Computed values

Compound & Space group & System & Functional & Remark & Result \\
\hline
Ti$_3$Cu$_2$O & P4$_1$32 & (001)-oriented surface, 8.3 Å film & DFT-PBEsol & - & N(E) within ~0.2 eV of E$_F$ 1.004 states/eV per atom \\
Bi2In2Sb2Te9 & - & Sn substituting for Bi in a sheet, 1 in 4 & DFT-HSE06 & - & WF 5.1 eV \\
Hf$_3$Ta$_4$C$_7$ & P$\bar{1}$ & Sc at the Hf position (Sc$_{\mathrm{Hf}}$) (site 2 of 2), 1 in 6 & DFT-r2SCAN & doubtful & substitution energy 0.1 eV \\
ZrNbNiSi$_2$ & C2/m & (100)-oriented surface, 8.7 Å film & DFT-PBEsol & - & specific surface energy 2.8 J/m2 \\
YFe$_2$BSi & I4mm & (100)-oriented surface, 5.6 Å film & DFT-r2SCAN & - & specific surface energy 2.0 J/m2 \\
Li$_2$TlCl$_3$ & P$\bar{4}$m2 & - & HISS & - & elastic stiffness c33 38.44 GPa; elastic stiffness c44 11.75 GPa; Poisson's ratio from the Hill-averaged bulk and shear moduli 0.331; polycrystalline longitudinal elastic wave velocity v$_l$ 3.206 km/s; polycrystalline shear wave velocity 1.610 km/s; Debye temperature from elastic wave velocities 188.8 K \\
Sr$_5$Cu$_2$O$_8$ & I4/mmm & Pb at the Sr position (Pb$_{\mathrm{Sr}}$) (site 2 of 2), 1 in 15 & r2SCAN+rVV10+SOC & - & substitution energy 4.5 eV \\
FeRhNi2 & I4/mmm & - & DFT-HSE06 & - & computed E$_g$ 0.0 eV \\